LiNbO3-type ZnGeO3 (R3c), Si substituting for Zn, 1 in 8 / r2SCAN / substitution energy E_sub -0.1 eV